First-principles data

1. MgSrP2O7 (P21/c): DFT-r2SCAN mn* at 33° to the bc-plane normal 0.48 m₀, conduction-band effective mass normal to that direction 0.50 m₀
2. BiNa2IO6 (P21/c): DFT-r2SCAN effective mass of electrons along the crystallographic b axis 0.53 m₀, conduction-band effective mass at 12° from [10−1] 0.55 m₀, electron effective mass at 23° from c* 0.82 m₀
3. Fr3Sb2Cl9 (P-3m1): r²SCAN+rVV10 electron mass m* in the basal (ab) plane 1.0 m₀, c-axis electron effective mass 0.67 m₀
4. InCr3Te3 (P63/m): DFT-r2SCAN electron mass m* in the basal (ab) plane 0.40 m₀, c-axis electron effective mass 0.88 m₀